Simulation summary

Calculations on substitutional Sb at a Si dangling-bond site back-bonded to three N atoms near the SiO2/Si3N4 interface (a-Si3N4 side of interface 1, d = 2.0 Å) with HSE06 (remark: one site in one model; a metastable level; the defect moves or rebonds away from this site; this method missed its lab check) yield a defect level (-1/-2) above EV of a-Si3N4 of 2.99 eV.